HSE06 predicts that Fe on Ga's site next to O on N's site in wurtzite GaN [P63mc] (charge 0, spin 2, about Cs symmetry, nucleus: Ga with 4 N at 1.90 to 1.96 Å, 3.28 Å from the atom with the most spin) (remark: the isotropic part lacks core polarization) has a principal value of A(⁶⁹Ga) closest to zero of -2.59 MHz, a ⁶⁹Ga principal hyperfine coupling constant (second largest in magnitude) of -4.11 MHz and a principal value of A(⁶⁹Ga) with the greatest magnitude of -4.15 MHz.